- trigonal Ge2S2Se4Sn [P3m1, #156]: rVV10 calculated energy band gap 0.00 eV
- rhombohedral indium sulfide [R-3c, #167]: DD-r²SCANH calculated energy band gap 1.79 eV [experiment: In2S3 (I41/amd): band gap = 1.96 eV]